Calculated properties

gas-phase dissociative ionization e⁻ + BCl(OMe) → B(OMe)⁺ + Cl + 2 e⁻ by r2SCAN-D4//ωB97X-D3(BJ) (remark: not checked against measurements) -> thermodynamic threshold energy at 0 K 12.22 eV
LaLuO3 (perovskite), coherently strained (001) film, biaxial ε_∥ = +2%, P21/m symmetry, referred to pseudocubic axes with b ≥ a by PBEsol on r2SCAN+rVV10 geometries (remark: this method missed its lab check) -> optical dielectric constant along the a axis 4.70, high-frequency dielectric constant along b 4.51, ε^∞_cc 4.67
Si0.5Ge0.5(100)-(2×1), with one H on each dimer atom, reaction Si-H* + Hf(NMe2)4 → Si-Hf(NMe2)3* + HNMe2 (ligand exchange on a hydrogen-ended surface), 1.22 nm² cell by ωB97M-V//r2SCAN+rVV10 (remark: not checked against measurements; one random arrangement of the alloy) -> reactant adsorption energy (negative if bound) -0.81 eV, energy of the separated products relative to the separated reactants -0.21 eV, reaction energy excluding product desorption (separated reactants to adsorbed products) -0.59 eV, energy of desorption of the gaseous product 0.37 eV
Si(001)/Si2N2O system, Si dangling bond (backed by three Si, a centre of the Pb family) near the interface, 0.8 Å into the Si from interface 1, total charge 0, reaction: Si• + HF → Si-F + H by r2SCAN+rVV10 (remark: one path at one site in one model; the released atom ends up bonded, not free; an end point may not be fully relaxed; the path dips below its start; not checked against measurements) -> E_TS − E_IS 0.83 eV, energy of reaction (final minus initial state) -0.97 eV
W5Si3 (I4/mcm, #140), 0.2 at% W above stoichiometry by PBEsol + dilute-defect thermodynamics (remark: the same calculation in r2SCAN missed its lab check on diffusion in compounds; a lower path may exist) -> total effective activation energy (vacancy formation plus migration) for diffusion perpendicular to the c axis by Si vacancies at 300 °C 6.26 eV, apparent basal-plane diffusion activation energy at 300 °C, Si antisite–vacancy complex mechanism, formation plus migration 7.18 eV, apparent basal-plane diffusion activation energy at 300 °C, W antisite–vacancy complex mechanism, formation plus migration 5.80 eV, basal-plane apparent activation energy for diffusion by the W interstitial mechanism at 300 °C, formation plus migration 6.83 eV
CH3CH(CH)NC(CH3)O* → CH3CH(C)NC(CH3)O* + H* on Co(0001) by r2SCAN+rVV10//rev-vdW-DF2 (remark: the same calculation in rev-vdW-DF2 missed its lab check) -> E_TS − E_IS, with the adsorbed reactant as initial state 0.64 eV
clean Si(001)-2×1, with its top layer of Ge, reaction Ga (second layer) + Ge (top layer) → Ga (top layer) + Ge (second layer) (direct exchange between the top two layers; the two bonded atoms swap places directly, with no adatom or vacancy to help), 2.36 nm² cell by r2SCAN+rVV10 (remark: not checked against measurements) -> E_a from an intermediate 1.04 eV, reverse barrier height E_b,rev 1.44 eV
the reaction CH3C(CH)(O)C(CH)CH2* → CH3C(O)C(CH)CH2* + CH* on Ru(10-11) by RPBE//rev-vdW-DF2 -> E_TS − E_IS, with the adsorbed reactant as initial state 0.58 eV
bare Mo(110) surface, ordered monolayer of the thiol C12H26S (R-SH → RS* + ½ H2, R = dodecyl), surface density 4.09 molecules per nm², 2 in each cell by rev-vdW-DF2 (remark: this kind of calculation missed its lab check; such tilts were far too large) -> mean tilt angle θ of the tails relative to the surface normal 44.5 deg
self-trapped holes (a peroxide at charge +2) in amorphous In-Zn oxide (In:Zn = 1:5), on atoms within a few Å of an O site at the top of the valence band, originally bonded to Zn at 1.93 Å, Zn at 1.94 Å, Zn at 1.97 Å, Zn at 2.49 Å by r2SCAN meta-GGA (remark: a learned potential made the glass; not checked against measurements, and a related check on crystals missed; a single hole may be bound too weakly; one site in one model; the holes would rather be in the valence band) -> defect correlation energy U_eff 0.24 eV
Ge-doped monoclinic Hf0.5Zr0.5O2 (P21/c) with 9.38% of cation sites substituted, σ = 0, single SQS configuration, Zr15Hf14Ge3O64 by DFT-LDA (remark: not checked against measurements) -> energy difference from the polar Pca2_1 phase, E − E(Pca2_1) -33.0 meV per formula unit
the reaction SiClI* → SiI* + Cl* on Si-terminated MnP-type RhSi(011) (axes b < a < c) by harmonic transition-state theory on optB88-vdW//rev-vdW-DF2 (remark: the same calculation in rev-vdW-DF2 missed its lab check on barriers) -> log10(k_f/s⁻¹) at 200 °C 8.9, log10(k_f/s⁻¹) at 300 °C 9.6, log10(k_f/s⁻¹) at 400 °C 10.1, log10(k_rev/s⁻¹) at 300 °C, per site at unit coverages 9.5
hydroxylated α-Al2O3(0001), with 15.3 bridging OH per nm², band of the O-H stretch of hydrogen-bonded OH bonded to two Al (2 modes per cell) at the reacting site before the step O-H* + MoCl5 → O-MoCl4* + HCl, 1.4 nm² cell by GGA-PBEsol (remark: such values missed their lab check in r2SCAN+rVV10) -> intensity-weighted average harmonic wavenumber 3400 1/cm
Si, cobalt-aluminum pair (Co_i–Al_Si), charge q = 0, electron spin 1, symmetry ≈ C_3v by r2SCAN on HSE06 geometries -> total spin-up minus spin-down population of the Al atoms 0.07 electrons, total spin-up minus spin-down population of the Co atoms 1.62 electrons, total spin-up minus spin-down population of the Si atoms 0.31 electrons
gaseous AsClBr, name: bromochloroarsenic by ωB97M-V without VV10//ωB97X-D3(BJ) -> dipole moment 1.53 D
PtSi (Pnma, #62), platinum atoms randomly occupying silicon lattice sites, concentration 24% on the silicon sublattice, 12.0 per 100 sites overall by r2SCAN on PBEsol geometries (remark: the perfect host distorts too; the lattice partly rebuilt itself on relaxing; a cell changed shape, which a film might not allow) -> estimated relative weight of Si states in the Fermi-level PDOS 11 %, estimated relative weight of Pt states in the Fermi-level PDOS 89 %